palladium silver antimonide (PdAgSb4) [No. 123] was studied in SevenNet-l3i5 (machine-learned potential), where its mean atomic volume equals 26 Å³ per atom. Within DFT (r2SCAN), ruthenium nickel platinum silicide (Ru2NiPtSi2) [No. 123] is found to have a formation energy of -0.3 eV atom⁻¹. Within DFT (PBEsol), the Pd-Pt compound PdPt5 [No. 12] is found to have a density of states within about 0.2 eV of the Fermi energy of 1.788 states/eV per atom. the Rh-Cu compound Rh5Cu2 [No. 71] (uniaxial strain ε = -2.4% along [001]) was studied in DFT (r2SCAN), where its unit cell dimension a equals 2.689 angstrom, its lattice constant b equals 3.779 angstrom, its unit-cell parameter c equals 18.02 angstrom, its mass per unit volume equals 11.64 g cm⁻³, its average nearest-neighbor distance ⟨d_NN⟩ equals 2.562 angstrom and its shortest center-to-vertex distance in the Rh coordination polyhedron equals 2.560 angstrom. Ga2Sc3N5 [I4/mmm] (on the lattice of Ga2Al3N5) was studied in hybrid DFT (HSE06), where its average nearest-neighbor distance ⟨d_NN⟩ equals 2.036 angstrom and its average nearest-neighbor distance at the 6-coordinate Sc site equals 2.060 angstrom. NbSi5C6 [No. 115] was studied in DFT (r2SCAN), where its formation energy equals -0.2 eV atom⁻¹. Within mBEEF, the Co-Cu compound CoCu [No. 221] (remark: doubtful: the cell isn't fully relaxed) is found to have a formation energy of 0.3 eV atom⁻¹. Ti4CoCu8Al3 [P4/mmm] was studied in DFT (r2SCAN) (remark: doubtful), where its mean atomic volume equals 13 Å³ per atom.